Computed values

compound & system & theory & shortest bond length from Zn to the ligand's carboxyl O [Å] & longest bond length from Zn to the ligand's carboxyl O [Å] & bond length from Zn to the ligand's amine N [Å] & shortest bond length from Zn to water [Å] & longest bond length from Zn to water [Å] \\
\hline
aqueous [Zn(C4H5NO4)(H2O)3] & octahedral, singlet, ligand bound by 1 amine N and 2 carboxyl O; ligand, in any protonation state: L-aspartate & B3LYP-D4/C-PCM with no outer waters & 2.079 & 2.114 & 2.114 & 2.149 & 2.177 \\